Within rev-vdW-DF2, SiH4 adsorbed on Si-terminated CoSi2(111) precovered with 5.4 Co per nm² (1.12 nm² cell) (remark: this method missed its lab check on clean surfaces; an adsorbed state may be short-lived; it may split as it lands) is found to have an E_ads (negative if bound) of -1.71 eV.

Within ωB97M-V//r²SCAN+rVV10, SiH₂Cl₂ adsorbed on AlN(101̄0) carrying a single NH₂ on every top-layer Al and a single H on every top-layer N (coverage 1.08 × 10¹⁴ cm⁻², molecular state) (remark: not checked against measurements; partly dissociated, with a bond stretched by over 18%) is found to have an adsorption energy E_ads (negative = exothermic) of -1.01 eV.

Cl* on Si-terminated NiSi₂(111) with PF₃* preadsorbed at a coverage of 1.7 nm⁻² (1.15 nm² of surface per periodic cell) was studied in RPBE//rev-vdW-DF2 (remark: the same calculation in rev-vdW-DF2 missed its lab check on clean surfaces; an adsorbed state may be short-lived), where its E_ads (negative if bound) equals -3.33 eV and its ΔΔE_ads vs. clean surface (positive = weaker binding) equals -0.11 eV.

SiHMe3 adsorbed on fluorinated rutile TiO2(110), with 5.2 terminal F and 5.2 bridging F per nm² (coverage 0.87 × 10¹⁴ cm⁻², molecular state) was studied in HSE06-D3//r²SCAN+rVV10 (remark: not checked against measurements; depends on the slab's thickness; the surface is metastable, as it has a lower form; at best metastable, as a reacted form is lower in r2SCAN+rVV10), where its adsorption energy E_ads (negative = exothermic) equals -0.44 eV.

GaMe3 adsorbed on bare β-Si3N4(10-10) (coverage 0.76 × 10¹⁴ cm⁻², molecular state) was studied in HSE06-D3//r²SCAN+rVV10 (remark: not checked against measurements; partly dissociated, with a bond stretched by over 18%; at best metastable, as a reacted form is lower in r2SCAN+rVV10), where its adsorption energy E_ads (negative = exothermic) equals -1.56 eV.

MoF₆ on Si-terminated tetragonal MoSi₂(112) with 7.3 preadsorbed F atoms per nm² (1.24 nm² of surface per periodic cell) was studied in optB88-vdW//rev-vdW-DF2 (remark: the same calculation in rev-vdW-DF2 missed its lab check on clean surfaces; the surface itself rearranges; the layer rearranges into a higher form than its reference, and a lower one may exist; may include a further rebuilding of the surface), where its E_ads (negative if bound) equals -1.25 eV.

Within ωB97M-V//r²SCAN+rVV10, acetylacetone (enol) adsorbed on 4H-SiC(000-1), with one H on each top C atom (coverage 1.02 × 10¹⁴ cm⁻², molecular state) (remark: not checked against measurements) is found to have an adsorption energy E_ads (negative = exothermic) of -0.59 eV.

Within rev-vdW-DF2, TaF₅ on Si-terminated TaSi₂(101̄2) with 7.9 Cl atoms per nm² preadsorbed (1.53 nm² of surface per periodic cell) (remark: this method missed its lab check on clean surfaces; the surface itself rearranges; the layer rearranges into a lower form than its reference; may include a further rebuilding of the surface) is found to have an E_ads (negative if bound) of -0.44 eV.